First-principles data

We ran DFT-PBEsol on Ga3PBi2 (I-4m2) and found that its density is 6.649 g/cc, its nearest-neighbor distance averaged over all atoms is 2.575 angstrom, its lattice parameter a is 4.246 angstrom, its c lattice constant is 18.23 angstrom and its mean distance between the bismuth site and the 4 closest atoms is 2.692 angstrom.
When Ti3AlGe (Pm-3m) is calculated with DFT-PBEsol, the density is 4.079 g/cc, the nearest-neighbor distance averaged over all atoms is 2.505 angstrom, the lattice parameter a is 4.626 angstrom and the mean distance between the germanium site and the 6 closest atoms is 2.313 angstrom.
We ran DFT-PBEsol on tungsten nickel boride (W2NiB2) (Immm) and found that its density is 14.65 g/cc, its nearest-neighbor distance averaged over all atoms is 2.085 angstrom, its lattice parameter a is 3.182 angstrom, its lattice constant b is 4.532 angstrom, its c lattice constant is 7.042 angstrom and its mean distance between the nickel site and the 4 closest atoms is 2.080 angstrom.
We ran DFT-PBEsol on intermetallic RuCu2Al (F-43m) and found that its density is 8.536 g/cc, its nearest-neighbor distance averaged over all atoms is 2.526 angstrom, its lattice parameter a is 5.834 angstrom and its mean distance between the ruthenium site and the 8 closest atoms is 2.526 angstrom.
When CaCdC2O6 (R-3) is calculated with DFT-PBEsol, the density is 3.823 g/cc, the nearest-neighbor distance averaged over all atoms is 1.500 angstrom, the lattice parameter a is 4.987 angstrom, the c lattice constant is 16.49 angstrom and the mean distance between the cadmium site and the 6 closest atoms is 2.305 angstrom.
When cubic zinc telluride (-0.8% biaxial strain parallel to (001)) is calculated with DFT-PBEsol, the density is 5.785 g/cc, the nearest-neighbor distance averaged over all atoms is 2.620 angstrom, the smallest first-neighbour distance of tellurium is 2.620 angstrom, the longest Te–neighbour distance in the first coordination sphere is 2.620 angstrom and the out-of-plane strain normal to (001) is 0.942 %. When unstrained ZnTe (F-43m) is measured, the density is 5.51 g/cm³ (300 K).
We ran DFT-PBEsol on ordered Sr0.5Ca0.5Mg2Sb2 (C2/m) and found that its density is 4.104 g/cc, its nearest-neighbor distance averaged over all atoms is 2.931 angstrom, its lattice parameter a is 17.24 angstrom, its lattice constant b is 4.680 angstrom, its c lattice constant is 8.084 angstrom and its interaxial angle β in the conventional cell is 118.0 deg.
When MgCd2S3 (I-4m2) is calculated with DFT-PBEsol, the density is 3.981 g/cc, the nearest-neighbor distance averaged over all atoms is 2.486 angstrom, the lattice parameter a is 4.091 angstrom, the c lattice constant is 17.21 angstrom and the mean distance between the cadmium site and the 4 closest atoms is 2.524 angstrom.
When body-centered tetragonal indium (pressurized to 4 GPa) is calculated with DFT-PBEsol, the density is 8.028 g/cc and the volume change is -7.120 %. As measured, In (distorted ccp, I4/mmm) at ambient pressure has a density of 7.31 g/cm³.
When lanthanum lead telluride (LaPbTe2) (P4/mmm) is calculated with DFT-PBEsol, the density is 7.456 g/cc, the nearest-neighbor distance averaged over all atoms is 3.214 angstrom, the mean interatomic distance between lanthanum and its 6 nearest neighbouring atoms is 3.223 angstrom and the mean interatomic distance between lead and its 6 nearest neighbouring atoms is 3.223 angstrom.
We ran DFT-PBEsol on half-Heusler MgPtSb (F-43m) and found that its density is 9.180 g/cc, its nearest-neighbor distance averaged over all atoms is 2.716 angstrom, its lattice parameter a is 6.273 angstrom and its mean distance between the magnesium site and the 4 closest atoms is 2.716 angstrom. Measurements on MgPtSb (F-43m) find a = 6.263 Å (filled zincblende type).
We ran DFT-r2SCAN on rocksalt scandium nitride (+1% uniaxial deformation along [001]) and found that its density is 4.279 g/cc, its nearest-neighbor distance averaged over all atoms is 2.244 angstrom, its smallest first-neighbour distance of scandium is 2.244 angstrom, its longest Sc–neighbour distance in the first coordination sphere is 2.272 angstrom and its average strain perpendicular to the loading direction is -0.207 %. In the lab, unstrained ScN (cubic, Fm-3m) shows a density of 4.21 g/cm³ (theoretical density).